## O on C's site near the interface of nitrided SiO2 on the polar faces of 4H-SiC, 3.3 Å into the 4H-SiC from interface 1, the Si face, (0001), of 4H-SiC against nitrided SiO2
HISS results
remark: one site in one model; shallow levels aren't counted
lowest-formation-energy charge state with the Fermi level at the valence band edge of 4H-SiC: 2 e
lowest-formation-energy charge state at the 4H-SiC conduction band minimum: 0.00 e